{"compound": "AuCu₄La₂Sn₃", "space_group": "C222, No. 21", "system": "substitutional Cd impurity at the Cu site (site 1 of 3), substitution level 1/12", "method": "PET-OMat-S (machine-learned potential)", "substitution energy [eV]": 0.31}
{"compound": "SrAgCu2Sb2", "space_group": "P-3m1", "system": "La substituting for Sr, 1 in 4", "method": "SG4", "substitution energy [eV]": -0.75}
{"compound": "Ba₂Ga₅InSr₃", "space_group": "P6̄m2, No. 187", "system": "substitutional La impurity at the Sr site (14-fold site), substitution level 1/12", "method": "DFT-PBEsol", "substitution energy [eV]": -0.33}
{"compound": "cubic perovskite BaMoO₃", "system": "substitutional La impurity at the Ba site, substitution level 1/8", "method": "DFT-PBEsol", "remark": "doubtful", "substitution energy [eV]": -0.06}
{"compound": "LiO₆ScTi₂", "space_group": "R3, No. 146", "system": "substitutional Hf impurity at the Ti site (6-fold site), substitution level 1/8", "method": "hybrid DFT (HSE06)", "substitution energy [eV]": -0.94}
{"compound": "HgZnSn2Sb4", "space_group": "I-4", "system": "Al substituting for Sn (site 2 of 2), 1 in 8", "method": "PET-OMat-S (machine-learned potential)", "substitution energy [eV]": -0.08}
{"compound": "AgCa₃Mg₂", "space_group": "P4/mmm, No. 123", "system": "substitutional In impurity at the Mg site, substitution level 1/8", "method": "DFT-PBEsol", "substitution energy [eV]": -0.90}
{"compound": "β-iron disilicide", "system": "substitutional Li impurity at the Fe site (site 1 of 2), substitution level 1/8", "method": "SevenNet-0 (machine-learned potential)", "substitution energy [eV]": 1.73}
{"compound": "Ge₂Ni₂PdPt", "space_group": "P4mm, No. 99", "system": "substitutional Cu impurity at the Pd site, substitution level 1/4", "method": "r²SCAN+SOC", "substitution energy [eV]": 1.25}
{"compound": "Cl₁₁N₃P₄", "space_group": "R3, No. 146", "system": "substitutional Si impurity at the N site, substitution level 1/6", "method": "DFT (r2SCAN)", "remark": "doubtful", "substitution energy [eV]": 3.16}
{"compound": "vacancy-ordered double perovskite cesium tellurium bromide", "system": "substitutional S impurity at the Br site, substitution level 1/24", "method": "PET-OMat-S (machine-learned potential)", "substitution energy [eV]": 1.87}
{"compound": "Cd₄STe₃", "space_group": "Pmm2, No. 25", "system": "substitutional Sb impurity at the Te site (site 2 of 2), substitution level 1/12", "method": "hybrid DFT (HSE06)", "remark": "doubtful: it includes the strain energy of another functional's geometry", "substitution energy [eV]": 2.14}
{"compound": "Mg₃Ni₈Y", "space_group": "R3m, No. 160", "system": "substitutional Ca impurity at the Mg site (next to 4 Mg and 12 Ni), substitution level 1/12", "method": "DFT-PBEsol", "substitution energy [eV]": 0.02}
{"compound": "Pt2B", "space_group": "P63/mmc", "system": "Fe substituting for Pt, 1 in 16", "method": "PET-OMat-S (machine-learned potential)", "substitution energy [eV]": 0.38}
{"compound": "scheelite-type BiF₄Li", "system": "substitutional S impurity at the F site, substitution level 1/16", "method": "DFT-PBEsol", "substitution energy [eV]": 5.29}
{"compound": "wurtzite InN", "space_group": "P63mc", "system": "Mn substituting for In, 1 in 18", "method": "DFT (LDA)", "remark": "doubtful: it includes the strain energy of another functional's geometry", "substitution energy [eV]": 0.57}
{"compound": "Pb₄SSe₂Te", "space_group": "R3m, No. 160", "system": "substitutional Sb impurity at the Pb site (next to 3 Se and 3 Te), substitution level 1/16", "method": "DFT (r2SCAN)", "substitution energy [eV]": 1.68}
{"compound": "Ta3Sn", "space_group": "Pm-3n", "system": "Cd substituting for Sn, 1 in 8", "method": "PET-MAD-S 1.6 (machine-learned potential)", "substitution energy [eV]": 1.58}
{"compound": "YZn6Ga2", "space_group": "P4/mmm", "system": "La substituting for Y, 1 in 4", "method": "DFT (LDA)", "remark": "doubtful: it includes the strain energy of another functional's geometry", "substitution energy [eV]": -0.12}
{"compound": "Au₃CuPd₂", "space_group": "C2/m, No. 12", "system": "substitutional Cd impurity at the Pd site (site 1 of 3), substitution level 1/12", "method": "DFT (r2SCAN)", "substitution energy [eV]": -0.73}
{"compound": "AlLaO₆Ru₂", "space_group": "Pmn2₁, No. 31", "system": "substitutional Y impurity at the La site, substitution level 1/4", "method": "N12", "remark": "doubtful: it includes the strain energy of another functional's geometry", "substitution energy [eV]": -0.05}
{"compound": "Mg2CuInSe4", "space_group": "Cm", "system": "Zn substituting for In, 1 in 6", "method": "DFT (r2SCAN)", "substitution energy [eV]": 0.13}
{"compound": "orthorhombic tungsten diphosphide", "system": "substitutional Pb impurity at the W site, substitution level 1/12", "method": "DFT (r2SCAN)", "substitution energy [eV]": 5.47}
{"compound": "B₂Co₃Zr", "space_group": "R3̄m, No. 166", "system": "substitutional Ti impurity at the Zr site (site 1 of 2), substitution level 1/6", "method": "DFT (LDA)", "remark": "doubtful: it includes the strain energy of another functional's geometry", "substitution energy [eV]": 0.21}
{"compound": "AlCNb₂ MAX phase", "space_group": "P6₃/mmc, No. 194", "system": "substitutional Cd impurity at the Al site, substitution level 1/8", "method": "r²SCAN+SOC", "remark": "doubtful: it includes the strain energy of another functional's geometry", "substitution energy [eV]": 1.11}
{"compound": "B₈Nb₇Ru₆", "space_group": "P6/m, No. 175", "system": "substitutional Al impurity at the B site (6-fold site), substitution level 1/16", "method": "DFT-PBEsol", "substitution energy [eV]": 1.28}
{"compound": "ramsdellite TiO2", "space_group": "Pnma", "system": "Te substituting for Ti, 1 in 16", "method": "hybrid DFT (HSE06)", "substitution energy [eV]": 7.84}
{"compound": "Pb3S2Se", "space_group": "C2/c", "system": "As substituting for Se, 1 in 6", "method": "r²SCAN+rVV10", "remark": "doubtful", "substitution energy [eV]": 1.48}
{"compound": "NaCl-type gallium nitride", "system": "substitutional vanadium impurity at the Ga site, substitution level 1/16", "method": "DFT (r2SCAN)", "remark": "doubtful: the run may have ended in a false, metastable or unconverged electronic or spin state", "substitution energy [eV]": -1.20}
{"compound": "Pt4Se7Te", "space_group": "P3m1", "system": "As substituting for Se (site 1 of 7), 1 in 21", "method": "r²SCAN+D3(BJ)", "substitution energy [eV]": 0.15}
{"compound": "TiS (titanium monosulfide)", "space_group": "P6̄m2, No. 187", "system": "substitutional Au impurity at the Ti site, substitution level 1/18", "method": "DFT-PBEsol", "substitution energy [eV]": 4.62}
{"compound": "Cu₄Sc₃Sn₂", "space_group": "P31m, No. 157", "system": "substitutional Pt impurity at the Cu site (9-fold site), substitution level 1/12", "method": "hybrid DFT (HSE06)", "remark": "doubtful: it includes the strain energy of another functional's geometry", "substitution energy [eV]": -1.62}